Simulation summary

Within PBEsol, VLiI2F in C2/m (on the lattice of VCuI2F) is found to have a mean nearest-neighbour distance of 2.468 Å and an avg. NN distance at the Li site (4 neighbors) of 2.796 Å. ThTiB4 in Cmmm was studied in PET-MAD-S 1.6 (machine-learned potential), where its GH equals 160.9 GPa, its E_Hill equals 371.5 GPa, its ν (Hill average) equals 0.155, its polycrystalline longitudinal sound velocity equals 7.030 km s⁻¹, its shear sound speed (polycrystalline) equals 4.494 km s⁻¹ and its θD from the mean sound velocity equals 656.6 K. When Cu2HgSnSe4 (I-42m) is measured, the density is 6.514 g/cm³ (tetragonal, calculated from lattice parameters, X-ray) and a = 5.814 Å (tetragonal). stannite-type Cu2HgSnSe4 was studied in PBE, where its density equals 6.170 g/cm^3, its mean nearest-neighbour distance equals 2.504 Å, its a equals 5.942 Å, its lattice parameter c equals 11.62 Å and its avg. NN distance at the Hg site (4 neighbors) equals 2.721 Å. ScGe2SbTe5 in P3m1 (+1% uniaxial strain along [1-100], other dimensions held) was studied in rev-vdW-DF2, where its mean nearest-neighbour distance equals 2.933 Å, its distance from scandium to the closest atom in its first coordination shell equals 2.890 Å and its longest Sc–neighbour distance in the first coordination sphere equals 3.040 Å. ordered Hf0.4Zr0.6O2 in I4/mmm (-1.5% biaxial strain in the (001) plane) was studied in r2SCAN, where its hole eff. mass (directional harmonic avg.) equals 0.742 mₑ. Within r2SCAN+rVV10, a sheet of WSeTe (+1% biaxial strain in its plane) (remark: doubtful) is found to have an electron affinity χ of 4.03 eV. Within PBEsol, vanadium(II) selenide (VSe) in Fm-3m (started as rocksalt) (remark: not the ground state) is found to have an average DOS within approximately ±0.2 eV of the Fermi level of 1.510 states/eV per atom, an average vF of 2.034 10⁵ m/s, a spin polarization ratio near the Fermi energy of 83.10 % and a maximum atom-resolved spin moment of 2.329 μ_B. Within PET-MAD-S 1.6 (machine-learned potential), ordered In0.75Al0.25P in Amm2 (+2% uniaxial strain along [010], other dimensions held) is found to have a strain energy of 3.519 meV per atom and a σ_uniaxial (tensile > 0) of 2.304 GPa.